{"compound": "MnNi4", "space_group": "Cmmm, #65", "experimental value": "Ni0.8Mn0.2 (alloy): ordered moment 0.98 μB (for Mn, 96 K, in 20 kOe field, neutron diffuse scattering), saturation moment per atom 0.43 μB (96 K, at elevated temperature, not extrapolated to 0 K, magnetization)", "method": "r2SCAN", "maximum magnetic moment on an individual atom [Bohr magnetons]": 3.54, "magnetic polarization J [T]": 1.33, "magnitude of the spin polarisation of the Fermi-level density of states [%]": 45, "energy change from FM to the most stable non-FM ordering [meV per magnetic atom]": 32}
{"compound": "Fe2Co13", "space_group": "P-1, #2", "method": "r2SCAN", "average volume per atom [A^3/atom]": 10.9}